- Bi1 S3 Si1 (P-31m, #162): PET-OMAD-S+D3(BJ) (machine-learned potential) bulk modulus 34 GPa
- Al1 Ga1 La1 Y1 (Amm2, #38): HSE bulk modulus 56 GPa
- ilmenite-type zinc metagermanate: GGA-PBEsol bulk modulus 185 GPa
- Mn5 Si1 (Cmmm, #65): PET-OMat-S (machine-learned potential) bulk modulus 179 GPa
- SnGe3S8 (P1): PET-MAD-S 1.6 (machine-learned potential) bulk modulus 20 GPa
- Mn1 Ni2 Pt9 (P-3m1, #164): GGA-PBEsol bulk modulus 262 GPa
- Ca2CdTeO6 (R3): SevenNet-l3i5+D3(BJ) (machine-learned potential) bulk modulus 110 GPa
- Cr1 N1 Zr2 (R-3m, #166): HSE bulk modulus 117 GPa
- NiCo2Si2 (P3m1): HSE03 bulk modulus 216 GPa
- γ-copper iodide, pressure: 0.5 GPa: DFT-LDA bulk modulus 59 GPa [expt.: CuI (F-43m) at ambient pressure: bulk modulus 35.5 GPa]
- MgTiNi2 (Fm-3m): EAM (force field) bulk modulus 131 GPa
- YScCu2Ge2 (P3m1): SevenNet-l3i5 (machine-learned potential) bulk modulus 92 GPa
- Sn1 Zr2 (I4/mcm, #140): HISS bulk modulus 119 GPa
- Ru2 Ta1 W2 (I4/mmm, #139): GGA-PBEsol bulk modulus 267 GPa
- Pb5Mg2S5Se2 (R3m): GGA-PBEsol bulk modulus 61 GPa
- Au2Ag2SnSb (R3m): GGA-PBEsol bulk modulus 87 GPa
- potassium germyl (P21/m, #11): PET-MAD-S 1.6 (machine-learned potential) bulk modulus 11 GPa
- Ca2CuZn (R3m): rVV10 bulk modulus 28 GPa
- Ce1 Ir1 (P63/mmc, #194): PET-OMat-S (machine-learned potential) bulk modulus 112 GPa
- Au2 Mg1 Ta1 (P4/mmm, #123): SevenNet-l3i5 (machine-learned potential) bulk modulus 146 GPa
- Co2NiIn3 (C2/m): r²SCAN bulk modulus 126 GPa
- Ba3 S1 Se2 (P-3m1, #164): r²SCAN bulk modulus 41 GPa
- As2 Ga1 In1 O8 (P-1, #2): GGA-PBEsol bulk modulus 193 GPa
- Au1 Rh1 Ti4 (P4/mmm, #123): MACE-MPA-0 (machine-learned potential) bulk modulus 163 GPa